DFT results

Within r²SCAN, Pt at the Ni position (Pt_Ni) in Ni2Ir (I4/mmm) (1 in 18) is found to have a density of states within about 0.4 eV of the Fermi level of 1.547 states/eV per atom.

AgPdLa2Ge2 (P-6m2) was studied in r²SCAN, where its formation energy equals -0.9 eV per atom.